Simulation summary

Task: estimate the LDA result for SiGe<sub>4</sub>C [I-4m2] (external pressure of 3 GPa).
Answer: volume 17 Å³/atom